LaSc2AlO6 (space group R3, No. 146)
functional: vdW-DF-cx
remark: doubtful
direction-averaged hole mass mh (harmonic mean): 2.019 m₀

ordered W0.5Mo0.5S1.5Te0.5 (space group Cm, No. 8)
functional: r2SCAN
direction-averaged hole mass mh (harmonic mean): 0.962 m₀

ordered Ba0.5Sr1.5SnO4 (space group Cm, No. 8)
functional: LDA
direction-averaged hole mass mh (harmonic mean): 5.259 m₀

NaAgTa2N4 (space group I-4, No. 82)
functional: vdW-DF3-opt1
direction-averaged hole mass mh (harmonic mean): 1.119 m₀
NaTaN2–AgTaN2 mixing energy (I-42d endmembers as reference): -0.367 meV atom⁻¹